DFT results

tungsten disilicide (WSi₂), (5 4 -3) surface, C11b structure, unreconstructed, vicinal to (110); PBEsol (remark: not checked against measurements); work function Φ 4.4 eV
CuBe [Pm-3m], (211) surface, 16.4 Å slab, relaxed in the 1×1 cell, cut between atomic planes 1.09 Å apart, with Cu and Be outermost on both sides; r²SCAN; work function Φ 4.5 eV
NiSi2, (597) surface, fluorite structure, unreconstructed, terrace ending in a whole Si-Ni-Si layer, vicinal to (111), second lowest-energy edge termination in PBEsol at midway chemical potentials, whose least coordinated atom is Si with 5 neighbours, with 1 more Si atom per period than the crystal and its terraces would have; PBEsol (remark: not checked against measurements); work function Φ 4.7 eV
Ir [Fm-3m], cleavage through a sheet of Hf on Ir sites in the (111) plane, 3.91 Hf per nm² or 1 per 4 primitive cells of the plane, neutral cell, cut between atomic planes 2.22 Å apart, with Hf on the relaxed surface after cleaving; r²SCAN; work function Φ (of the face with Hf) 4.9 eV
FeNi intermetallic [P4/mmm, No. 123], (001) face, L1₀ ordered, 17.7 Å slab, 1×1 in-plane cell, relaxed, split between planes 1.77 Å apart, Ni outermost on one side and Fe outermost on the other; PBEsol; work function Φ (on the side cut with Ni outermost) 4.7 eV; work function Φ (on the side cut with Fe outermost) 4.8 eV
Ni(111) surface under 3% biaxial compression; RPBE; work function Φ 5.0 eV